Simulation summary

Within DD-RSH-CAM, N on O's site in α-Ga2O3 (R-3c) (remark: this method missed its lab check on levels) is found to have a spectral width of the emission at T = 300 K (h⁺ capture, initial q = -1) of 0.71 eV.